DFT results

* MnNb3Ta2 (space group R-3m): SOGGA mean atomic volume 16.7 A^3/atom
* MgBa2F6 (space group I4/mmm), -0.75% biaxial strain in the (001) plane: PBEsol+D3 mean atomic volume 14.4 A^3/atom